DFT results

Formula, Space group, Method, Remark, Electron effective mass [m_0]
Ca₂H₈PdPt, C2/m, MN15-L, -, 0.31
F₂H₄KNa₅, Cmmm, r2SCAN+D4, -, 1.06
F₆MnNbRb₂, Fm-3m, r2SCAN, -, 0.48
CsN₄RbV₂, F-43m, mBJ, -, 0.32
Br₆SbTl, C2/m, TASK, -, 0.75
CdLaMg₂P₃, P6₃/mmc, r2SCAN+SOC, -, 0.52
ordered AlP₀.₅As₀.₅, R3m, r2SCAN, -, 0.32
Cd₃HgS₂Te₂, P3m1, HSE06, -, 0.09
ClCs₃I₂, P-3m1, r2SCAN, -, 0.38
Ag₂Cs₂HgSe₄Zn, C222, HSE03+SOC, -, 0.19
Sr2CuInO3S, P4/nmm, AM05, -, 0.22
Li2MgZnAs2, P-4m2, r2SCAN, doubtful, 0.18
PbHg3ZnS5, R3m, r2SCAN, -, 0.10
Hf₃S₅Se, R3, r2SCAN+D3(BJ), -, 0.60
CrF₆Sb, R-3, r2SCAN+rVV10, -, 1.07
Cl₆PoRb₂, I4/m, PBEsol, -, 0.76